Computed values

- orthorhombic Cs$_2$AgVS$_4$ [Fddd, no. 70]: r2SCAN+rVV10 C$_{11}$ 62.0 GPa, C$_{12}$ 15.5 GPa, C$_{13}$ 7.7 GPa, C$_{22}$ 27.8 GPa, C$_{23}$ 13.6 GPa, C$_{33}$ 27.4 GPa
- orthorhombic Sr$_2$Ir$_2$Cu [Immm, no. 71]: r²SCAN C$_{44}$ 25.7 GPa, C$_{55}$ 27.2 GPa, C$_{66}$ 42.5 GPa
- orthorhombic SrNdCuS$_3$ [Pnma, no. 62]: r²SCAN C$_{11}$ 118 GPa, C$_{12}$ 26.1 GPa, C$_{13}$ 39.4 GPa, C$_{22}$ 130 GPa, C$_{23}$ 34.1 GPa, C$_{33}$ 68.0 GPa
- tetragonal SrPd$_2$PtAs [P4/nmm, no. 129]: r²SCAN C$_{11}$ 148 GPa, C$_{12}$ 63.2 GPa, C$_{13}$ 102 GPa, C$_{33}$ 182 GPa, C$_{44}$ 50.1 GPa, C$_{66}$ 40.8 GPa
- monoclinic TiV$_6$Mn$_2$ [C2/m, no. 12]: r²SCAN C$_{11}$ 332 GPa, C$_{12}$ 122 GPa, C$_{13}$ 153 GPa, C$_{22}$ 365 GPa, C$_{23}$ 141 GPa, C$_{33}$ 315 GPa
- Nb4CoRu5 [C2/m]: r²SCAN C$_{46}$ -5.6 GPa
- monoclinic CaNi$_2$O$_4$ [P2/c, no. 13]: r2SCAN+U C$_{11}$ 226 GPa, C$_{12}$ 116 GPa, C$_{13}$ 67.8 GPa, C$_{22}$ 275 GPa, C$_{23}$ 67.2 GPa, C$_{33}$ 257 GPa
- monoclinic CaV(PO$_4$)$_2$ [C2/m, no. 12]: r2SCAN+U C$_{11}$ 135 GPa, C$_{12}$ 62.5 GPa, C$_{13}$ 32.4 GPa, C$_{22}$ 249 GPa, C$_{23}$ 65.6 GPa, C$_{33}$ 122 GPa
- tetragonal SrRhBN [P4/nmm, no. 129]: r²SCAN C$_{11}$ 195 GPa, C$_{12}$ 131 GPa, C$_{13}$ 71.5 GPa, C$_{33}$ 227 GPa, C$_{44}$ 53.3 GPa, C$_{66}$ 111 GPa
- C11H14ClN3O2S [P-1]: r2SCAN+rVV10 C$_{11}$ 29.0 GPa, C$_{12}$ 11.5 GPa, C$_{13}$ 5.9 GPa, C$_{22}$ 16.2 GPa, C$_{23}$ 3.9 GPa, C$_{33}$ 39.2 GPa
- cubic Ba$_2$NbWO$_6$ [Fm$\bar{3}$m, no. 225]: r2SCAN+U C$_{11}$ 335 GPa, C$_{12}$ 88.8 GPa, C$_{44}$ 79.2 GPa
- tetragonal RhPt$_2$Al$_3$ [P4/mmm, no. 123]: r²SCAN C$_{11}$ 239 GPa, C$_{12}$ 180 GPa, C$_{13}$ 200 GPa, C$_{33}$ 225 GPa, C$_{44}$ 94.5 GPa, C$_{66}$ 90.0 GPa
- rhombohedral Mg [R$\bar{3}$m, no. 166]: r²SCAN C$_{11}$ 68.2 GPa, C$_{12}$ 29.6 GPa, C$_{13}$ 21.5 GPa, C$_{33}$ 73.0 GPa, C$_{44}$ 21.8 GPa, C$_{14}$ 0.1 GPa
- Ni5SiAs [P4/mmm]: r²SCAN C$_{11}$ 288 GPa, C$_{12}$ 133 GPa, C$_{13}$ 181 GPa, C$_{33}$ 245 GPa, C$_{44}$ 107 GPa, C$_{66}$ 79.6 GPa
- tetragonal Ba$_2$AuGa$_3$Sn$_4$ [P$\bar{4}$m2, no. 115]: r²SCAN C$_{11}$ 65.7 GPa, C$_{12}$ 52.2 GPa, C$_{13}$ 33.5 GPa, C$_{33}$ 81.9 GPa, C$_{44}$ 29.7 GPa, C$_{66}$ 18.1 GPa
- monoclinic Sr$_2$Ag$_3$Au [Cm, no. 8]: r²SCAN C$_{11}$ 76.0 GPa, C$_{12}$ 41.1 GPa, C$_{13}$ 34.0 GPa, C$_{22}$ 89.4 GPa, C$_{23}$ 43.3 GPa, C$_{33}$ 68.3 GPa
- monoclinic Sr$_3$Cu$_4$Zn$_2$ [C2/m, no. 12]: r²SCAN C$_{44}$ 25.2 GPa, C$_{55}$ 10.8 GPa, C$_{66}$ 14.8 GPa, C$_{15}$ -7.9 GPa, C$_{25}$ 5.5 GPa, C$_{35}$ -4.2 GPa
- hexagonal Ca$_3$AuAl$_3$Ge$_2$ [P$\bar{6}$2m, no. 189]: r²SCAN C$_{11}$ 131 GPa, C$_{12}$ 33.1 GPa, C$_{13}$ 35.9 GPa, C$_{33}$ 155 GPa, C$_{44}$ 68.4 GPa
- monoclinic SrLaPt$_2$ [P2$_1$/m, no. 11]: r²SCAN C$_{11}$ 102 GPa, C$_{12}$ 61.0 GPa, C$_{13}$ 45.7 GPa, C$_{22}$ 96.5 GPa, C$_{23}$ 59.9 GPa, C$_{33}$ 96.0 GPa
- Y4Ag3Ga [R-3m]: r²SCAN C$_{11}$ 116 GPa, C$_{12}$ 53.9 GPa, C$_{13}$ 48.1 GPa, C$_{33}$ 118 GPa, C$_{44}$ 26.5 GPa, C$_{14}$ -8.4 GPa
- monoclinic AgPdF$_4$ [C2/m, no. 12]: r²SCAN C$_{46}$ 0.3 GPa
- monoclinic Cs$_2$PuO$_2$Cl$_4$ [C2/m, no. 12]: r2SCAN+rVV10 C$_{11}$ 30.4 GPa, C$_{12}$ 12.3 GPa, C$_{13}$ 12.3 GPa, C$_{22}$ 29.0 GPa, C$_{23}$ 14.7 GPa, C$_{33}$ 28.4 GPa
- monoclinic Y$_2$Ru$_2$Al [C2/c, no. 15]: r²SCAN C$_{46}$ 7.0 GPa
- PbSbF7 [P-1]: r2SCAN+rVV10 C$_{24}$ -9.1 GPa, C$_{25}$ 3.2 GPa, C$_{26}$ 3.1 GPa, C$_{34}$ -1.8 GPa, C$_{35}$ -4.6 GPa, C$_{36}$ 0.8 GPa